Calculated properties

We ran DFT-HSE06 on K3Cd3OCl8 (P1, No. 1) (distant dopant pair) (remark: doubtful) and found that its calculated widest gap near the Fermi level is 2.942 eV.

We ran DFT-HSE06 on an As-for-Se substitution (As_Se) (next to 1 Cu and 1 Nb) in KCu2NbSe4 (Pm, No. 6) (1 in every 16 substituted) and found that its calculated widest gap near the Fermi level is 1.156 eV, its calculated gap between filled and empty levels is 0.954 eV, its net spin moment of the cell is 1 μB and its largest spin moment on one atom is 0.327 μB.

We ran SOGGA on a neutral V interstitial in SrVZnF6 (P312) (27-atom cell) and found that its calculated widest gap near the Fermi level is 0.367 eV and its calculated gap between filled and empty levels is 0.367 eV.

In the lab, undoped SnS2 (hexagonal, P-3m1) shows a band gap of 2.22 eV (300 K). When a Fe-for-Sn substitution (Fe_Sn) (site 1 of 2) in tin disulfide (SnS2) (R-3m, No. 166) (1 in every 12 substituted) is calculated with DFT-HSE06 (remark: doubtful), the calculated widest gap near the Fermi level is 0.796 eV.

When a neutral missing Ta atom (v_Ta) (site 1 of 2) in LuScTa2O8 (C2, No. 5) (24-atom supercell) is calculated with DFT-PBEsol, the calculated widest gap near the Fermi level is 2.796 eV and the calculated gap between filled and empty levels is 0.000 eV.

We ran DFT-HSE06 on a neutral O interstitial in Pb4S3Se (Cmmm) (32-atom cell) and found that its calculated widest gap near the Fermi level is 0.752 eV and its calculated gap between filled and empty levels is 0.752 eV.

When MgZn7S4Se4 (P3m1, No. 156) is calculated with r2SCAN0, the calculated widest gap near the Fermi level is 3.738 eV and the calculated gap between filled and empty levels is 3.738 eV.

We ran HISS on an O-for-Se substitution (O_Se) (site 5 of 5) in Hf4S2Se5Te (Pm, No. 6) (1 in every 10 substituted) and found that its calculated widest gap near the Fermi level is 0.698 eV and its calculated gap between filled and empty levels is 0.698 eV.